rev-vdW-DF2//r²SCAN+rVV10 predicts that HfBr$_4$ on H-terminated Si$_{0.5}$Ge$_{0.5}$(100)-(2×1), with one H per dimer atom (coverage 0.82 per nm², intact) (remark: not checked against measurements; one random arrangement of the alloy) has an adsorption energy, defined as E(adsorbate/surface) − E(surface) − E(free adsorbate) of -0.47 eV.